Relaxed structures from a DFT study of H2 adsorbed on Al/Co-terminated CoAl(110) precovered with 7.7 CH3 per nm²

They can include metastable forms and reference structures, such as a clean host or a free molecule. Learned potentials proposed many of the starting structures, and made any amorphous part.

A slab (Al32C7Co32H23), relaxed in rev-vdW-DF2 with the first 32 atoms held:
94
Lattice="9.8332 0 0 -3.2777 9.2708 0 0 0 25" pbc="T T F"
Al 0 0 6
Co 2.458 0 6
Al 4.917 0 6
Co 7.375 0 6
Co -0.819 2.318 6
Al 1.639 2.318 6
Co 4.097 2.318 6
Al 6.555 2.318 6
Al -1.639 4.635 6
Co 0.819 4.635 6
Al 3.278 4.635 6
Co 5.736 4.635 6
Co -2.458 6.953 6
Al 0 6.953 6
Co 2.458 6.953 6
Al 4.917 6.953 6
Co 0.819 1.159 8.007
Al 3.278 1.159 8.007
Co 5.736 1.159 8.007
Al 8.194 1.159 8.007
Al 0 3.477 8.007
Co 2.458 3.477 8.007
Al 4.917 3.477 8.007
Co 7.375 3.477 8.007
Co -0.819 5.794 8.007
Al 1.639 5.794 8.007
Co 4.097 5.794 8.007
Al 6.555 5.794 8.007
Al -1.639 8.112 8.007
Co 0.819 8.112 8.007
Al 3.278 8.112 8.007
Co 5.736 8.112 8.007
Co 2.435 0.011 9.995
Al 4.909 0.013 10.032
Co 4.102 2.306 10.003
Al 6.566 2.324 10.029
Co 9.009 2.311 10.006
Al -1.616 4.633 10.025
Co 0.849 4.624 9.99
Al 3.286 4.639 10.037
Co 5.736 4.645 9.982
Co -2.442 6.938 9.995
Al 0.008 6.962 10.028
Co 2.436 6.967 10.003
Al 4.914 6.953 9.989
Co 4.096 9.266 9.991
Al 6.543 9.257 10.046
Al 1.642 2.311 10.07
Co 5.782 1.204 12.007
Al 0.049 3.466 12.019
Al 4.943 3.498 12.007
Co 7.426 3.51 11.994
Al 6.63 5.732 12.027
Co -0.738 5.818 12.001
Co 4.166 5.844 11.966
Co 5.696 7.988 11.986
Al -1.658 8.11 12.031
Al 3.25 8.136 12.019
Co 0.821 8.161 12.007
Co 0.746 1.107 12.091
Al 3.256 1.142 12.072
Al 8.17 1.129 12.07
Co 2.535 3.499 12.087
Al 1.651 5.779 12.066
C 4.499 7.221 13.615
H 4.385 6.113 13.837
C 6.522 1.08 13.927
C 6.859 4.262 13.864
C 0 5.569 13.906
C 0.378 8.758 13.926
C 0.597 0.982 14.12
C 2.656 3.612 14.119
H 5.47 7.502 14.081
H 6.969 5.306 14.229
H 3.725 7.709 14.237
H 3.765 0.521 14.312
H 7.57 1.208 14.28
H 5.898 3.922 14.29
H -0.126 4.561 14.338
H 0.982 5.915 14.287
H 6.176 0.156 14.41
H 5.979 1.912 14.396
H 7.667 3.715 14.377
H -0.732 6.234 14.389
H 1.199 8.198 14.404
H -0.567 8.385 14.355
H 0.183 0.036 14.501
H -0.035 1.791 14.528
H 3.385 2.885 14.521
H 2.955 4.596 14.512
H 1.592 1.116 14.565
H 1.685 3.355 14.564
H -2.489 7.565 16.269
H 7.34 6.823 16.391

A slab (Al32C7Co32H23), relaxed in rev-vdW-DF2 with the first 32 atoms held:
94
Lattice="9.8332 0 0 -3.2777 9.2708 0 0 0 25" pbc="T T F"
Al 0 0 6
Co 2.458 0 6
Al 4.917 0 6
Co 7.375 0 6
Co -0.819 2.318 6
Al 1.639 2.318 6
Co 4.097 2.318 6
Al 6.555 2.318 6
Al -1.639 4.635 6
Co 0.819 4.635 6
Al 3.278 4.635 6
Co 5.736 4.635 6
Co -2.458 6.953 6
Al 0 6.953 6
Co 2.458 6.953 6
Al 4.917 6.953 6
Co 0.819 1.159 8.007
Al 3.278 1.159 8.007
Co 5.736 1.159 8.007
Al 8.194 1.159 8.007
Al 0 3.477 8.007
Co 2.458 3.477 8.007
Al 4.917 3.477 8.007
Co 7.375 3.477 8.007
Co -0.819 5.794 8.007
Al 1.639 5.794 8.007
Co 4.097 5.794 8.007
Al 6.555 5.794 8.007
Al -1.639 8.112 8.007
Co 0.819 8.112 8.007
Al 3.278 8.112 8.007
Co 5.736 8.112 8.007
Al 0.012 0.017 10.002
Co 2.454 0.002 9.995
Al 4.931 0.004 10.023
Al 1.623 2.297 10.015
Co 4.095 2.307 10.012
Al 6.547 2.335 10.021
Co 8.993 2.33 10.001
Co 0.827 4.619 10.006
Al 3.267 4.628 10.049
Al -1.643 4.654 10.028
Co 5.712 4.653 9.991
Co -2.445 6.947 10.006
Co 2.45 6.947 10.003
Al 0.015 6.952 10.031
Al 4.916 6.954 10.034
Co 4.119 9.269 9.987
Al 3.322 1.097 12.038
Co 5.786 1.202 11.998
Al 8.137 1.205 12.025
Co 2.418 3.343 12.017
Al -0.052 3.467 12.007
Al 4.896 3.5 12.031
Co 7.359 3.55 12.009
Co -0.765 5.834 12.023
Al 6.545 5.796 12.044
Al -1.596 8.106 12.006
Al 3.307 8.121 11.998
Co 0.868 8.17 12.009
Co 5.781 8.199 11.968
Co 0.79 1.135 12.123
Al 1.623 5.78 12.061
Co 4.067 5.811 12.08
C 1.331 2.628 13.677
H 5.879 8.242 13.712
C -3.002 8.912 13.657
H 2.246 3.338 13.776
C 6.694 0.898 13.858
C 0.012 5.733 13.937
C 0.496 8.961 13.906
C 6.963 4.088 13.951
C 4.082 5.813 14.127
H 3.853 0.746 14.244
H 7.678 1.281 14.213
H 0.542 3.164 14.241
H -2.257 8.309 14.219
H 0.003 0.456 14.344
H 1.615 1.79 14.326
H 7.085 5.122 14.328
H 1.079 5.729 14.262
H 3.358 9.15 14.281
H 5.968 1.529 14.393
H 7.773 3.515 14.433
H 6.01 3.73 14.376
H -0.427 4.848 14.421
H -0.406 6.617 14.433
H 1.366 8.474 14.37
H -0.404 8.571 14.401
H 5.034 6.18 14.542
H 3.294 6.469 14.538
H 3.906 4.811 14.552
H 4.787 7.968 16.482
H 4.887 8.628 16.829

A slab (Al32C7Co32H23), relaxed in rev-vdW-DF2 with the first 32 atoms held:
94
Lattice="9.8332 0 0 -3.2777 9.2708 0 0 0 25" pbc="T T F"
Al 0 0 6
Co 2.458 0 6
Al 4.917 0 6
Co 7.375 0 6
Co -0.819 2.318 6
Al 1.639 2.318 6
Co 4.097 2.318 6
Al 6.555 2.318 6
Al -1.639 4.635 6
Co 0.819 4.635 6
Al 3.278 4.635 6
Co 5.736 4.635 6
Co -2.458 6.953 6
Al 0 6.953 6
Co 2.458 6.953 6
Al 4.917 6.953 6
Co 0.819 1.159 8.007
Al 3.278 1.159 8.007
Co 5.736 1.159 8.007
Al 8.194 1.159 8.007
Al 0 3.477 8.007
Co 2.458 3.477 8.007
Al 4.917 3.477 8.007
Co 7.375 3.477 8.007
Co -0.819 5.794 8.007
Al 1.639 5.794 8.007
Co 4.097 5.794 8.007
Al 6.555 5.794 8.007
Al -1.639 8.112 8.007
Co 0.819 8.112 8.007
Al 3.278 8.112 8.007
Co 5.736 8.112 8.007
Al 0.003 0 9.989
Co 7.358 0.015 9.996
Al 1.63 2.315 10.037
Co 4.068 2.329 9.99
Al 6.533 2.32 10.024
Co 9.015 2.309 9.982
Co 0.815 4.647 10.002
Co 5.742 4.641 10.005
Al 8.185 4.629 10.029
Al 0.008 6.941 10.032
Co 2.483 6.942 9.996
Co -2.457 6.958 9.991
Al 4.93 6.967 10.046
Co -0.797 9.257 10.003
Al 1.632 9.262 10.028
Al 3.275 4.642 10.069
Co 0.751 1.109 11.966
Co 5.656 1.138 12.001
Al 8.12 1.222 12.026
Co 7.325 3.445 11.993
Al -0.026 3.455 12.007
Al 4.868 3.487 12.019
Co -0.863 5.751 12.007
Al -1.61 8.088 12.021
Co 0.821 8.066 12.007
Al 3.297 8.115 12.034
Co 5.776 8.236 11.986
Al 3.266 1.174 12.065
Co 2.382 3.455 12.086
Al 1.661 5.811 12.071
Co 4.172 5.845 12.09
Al 6.581 5.824 12.068
C -2.86 9.003 13.614
H 0.532 0.84 13.837
C 4.921 1.396 13.906
C 7.896 2.699 13.863
C -1.589 5.879 13.931
C 1.277 7.477 13.925
C 2.248 3.349 14.119
C 4.352 5.939 14.119
H 6.001 8.723 14.077
H 7.786 1.655 14.229
H -2.087 8.515 14.238
H 3.938 1.052 14.288
H 5.047 2.405 14.336
H -0.975 3.038 14.289
H 7.2 5.743 14.286
H 1.17 6.443 14.313
H 5.653 0.733 14.391
H 7.09 3.25 14.376
H -1.036 5.051 14.397
H -1.245 6.805 14.413
H 2.224 7.85 14.351
H 0.459 8.039 14.406
H 1.935 2.37 14.512
H 1.529 4.087 14.519
H 4.933 5.091 14.521
H 4.826 6.856 14.501
H 3.221 3.594 14.566
H 3.352 5.867 14.569
H 4.165 8.578 16.183
H 7.435 0.047 16.322

A slab (Al32C7Co32H23), relaxed in rev-vdW-DF2 with the first 32 atoms held:
94
Lattice="9.8332 0 0 -3.2777 9.2708 0 0 0 25" pbc="T T F"
Al 0 0 6
Co 2.458 0 6
Al 4.917 0 6
Co 7.375 0 6
Co -0.819 2.318 6
Al 1.639 2.318 6
Co 4.097 2.318 6
Al 6.555 2.318 6
Al -1.639 4.635 6
Co 0.819 4.635 6
Al 3.278 4.635 6
Co 5.736 4.635 6
Co -2.458 6.953 6
Al 0 6.953 6
Co 2.458 6.953 6
Al 4.917 6.953 6
Co 0.819 1.159 8.007
Al 3.278 1.159 8.007
Co 5.736 1.159 8.007
Al 8.194 1.159 8.007
Al 0 3.477 8.007
Co 2.458 3.477 8.007
Al 4.917 3.477 8.007
Co 7.375 3.477 8.007
Co -0.819 5.794 8.007
Al 1.639 5.794 8.007
Co 4.097 5.794 8.007
Al 6.555 5.794 8.007
Al -1.639 8.112 8.007
Co 0.819 8.112 8.007
Al 3.278 8.112 8.007
Co 5.736 8.112 8.007
Co 2.434 0.011 9.996
Al 4.909 0.012 10.032
Co 4.102 2.306 10.003
Al 6.565 2.324 10.029
Co 9.009 2.311 10.006
Al -1.616 4.633 10.024
Co 0.849 4.624 9.99
Al 3.286 4.638 10.037
Co 5.735 4.645 9.982
Co -2.442 6.938 9.996
Al 0.007 6.962 10.028
Co 2.436 6.967 10.004
Al 4.914 6.953 9.989
Co 4.096 9.266 9.991
Al 6.542 9.257 10.046
Al 1.642 2.311 10.07
Co 5.78 1.202 12.007
Al 0.049 3.466 12.019
Al 4.943 3.498 12.007
Co 7.425 3.509 11.994
Al 6.63 5.732 12.027
Co -0.739 5.816 12.001
Co 4.166 5.844 11.966
Co 5.696 7.988 11.987
Al -1.658 8.109 12.033
Al 3.25 8.136 12.021
Co 0.82 8.159 12.007
Co 0.745 1.107 12.091
Al 3.256 1.142 12.071
Al 8.169 1.129 12.069
Co 2.535 3.498 12.087
Al 1.651 5.779 12.065
C 4.5 7.221 13.615
H 4.385 6.112 13.836
C 6.508 1.076 13.93
C 6.857 4.257 13.864
C -0.001 5.561 13.906
C 0.366 8.752 13.925
C 0.576 1 14.12
C 2.663 3.607 14.119
H 5.471 7.499 14.082
H 6.968 5.3 14.23
H 3.727 7.709 14.238
H 3.753 0.515 14.312
H 7.553 1.212 14.286
H 5.895 3.917 14.289
H -0.126 4.553 14.336
H 0.982 5.906 14.287
H 6.166 0.15 14.412
H 5.956 1.904 14.397
H 7.663 3.706 14.377
H -0.733 6.226 14.39
H 1.184 8.19 14.405
H -0.581 8.38 14.351
H 0.127 0.071 14.502
H -0.028 1.832 14.524
H 3.389 2.876 14.52
H 2.966 4.589 14.512
H 1.574 1.099 14.568
H 1.692 3.352 14.565
H -2.46 7.598 16.24
H 7.37 6.857 16.372

A slab (Al32C7Co32H23), relaxed in rev-vdW-DF2 with the first 32 atoms held:
94
Lattice="9.8332 0 0 -3.2777 9.2708 0 0 0 25" pbc="T T F"
Al 0 0 6
Co 2.458 0 6
Al 4.917 0 6
Co 7.375 0 6
Co -0.819 2.318 6
Al 1.639 2.318 6
Co 4.097 2.318 6
Al 6.555 2.318 6
Al -1.639 4.635 6
Co 0.819 4.635 6
Al 3.278 4.635 6
Co 5.736 4.635 6
Co -2.458 6.953 6
Al 0 6.953 6
Co 2.458 6.953 6
Al 4.917 6.953 6
Co 0.819 1.159 8.007
Al 3.278 1.159 8.007
Co 5.736 1.159 8.007
Al 8.194 1.159 8.007
Al 0 3.477 8.007
Co 2.458 3.477 8.007
Al 4.917 3.477 8.007
Co 7.375 3.477 8.007
Co -0.819 5.794 8.007
Al 1.639 5.794 8.007
Co 4.097 5.794 8.007
Al 6.555 5.794 8.007
Al -1.639 8.112 8.007
Co 0.819 8.112 8.007
Al 3.278 8.112 8.007
Co 5.736 8.112 8.007
Al 0.003 0.011 10.029
Co 2.467 0.002 9.983
Al 1.629 2.338 10.025
Co 4.078 2.328 9.995
Al 6.547 2.301 10.046
Co 9.009 2.312 10.006
Al 3.283 4.645 10.027
Co 5.755 4.617 9.995
Co 0.8 4.659 9.991
Co 2.479 6.937 10.003
Al 0.001 6.962 10.038
Al 4.931 6.95 10.032
Co 7.363 6.953 10.003
Al 1.64 9.268 9.989
Co 4.093 9.268 9.99
Al 8.187 4.636 10.07
Co 5.633 1.081 11.986
Co 0.833 1.216 11.994
Al 3.194 1.208 12.026
Al -0.025 3.519 12.022
Al 4.921 3.459 12.031
Co 2.453 3.558 12.002
Co 4.141 5.809 12.005
Al -1.628 8.144 12.008
Al 3.31 8.093 12.021
Co 0.845 8.194 11.966
Co 5.762 8.167 12.008
Al 8.175 1.125 12.068
Co 7.351 3.388 12.09
Al 1.622 5.801 12.065
Al 6.547 5.767 12.073
Co -0.822 5.874 12.088
C 2.033 8.974 13.613
H 1.028 8.498 13.841
C 1.729 0.919 13.863
C 1.979 4.151 13.911
C 4.86 5.573 13.919
C 5.399 8.803 13.932
H 5.254 0.716 14.073
C 7.262 3.216 14.12
C -0.747 6.021 14.12
H 2.675 1.371 14.232
H 2.752 8.412 14.237
H 8.445 0.56 14.287
H 1.07 3.697 14.342
H 4.827 4.558 14.349
H 1.979 5.192 14.293
H 5.795 6.024 14.308
H -1.548 9.168 14.286
H 0.94 1.493 14.377
H 2.849 3.68 14.395
H 4.053 6.156 14.394
H 4.645 8.164 14.413
H 6.365 8.568 14.401
H 6.463 2.563 14.505
H 8.211 2.826 14.529
H -1.681 6.452 14.524
H 0.073 6.645 14.509
H 7.123 4.211 14.562
H -0.649 5.022 14.566
H 1.93 6.854 16.496
H 2.666 6.873 16.647
